Simulation summary

Crystal & Space group & Functional & Total magnetic moment per atom [Bohr magnetons per atom] \\
\hline
Ni15O16 & R-3m, No. 166 & r2SCAN+U & 0.1 \\
InRuSbO6 & P4_2nm, No. 102 & DFT-r2SCAN & 0.0 \\